Computed values

PET-OMAD-S (machine-learned potential) gives a fluorite-type cobalt disilicide(110) slab (Fm-3m, no. 225) (film 7.5 angstroms in thickness) a specific surface energy of 1.94 J m⁻².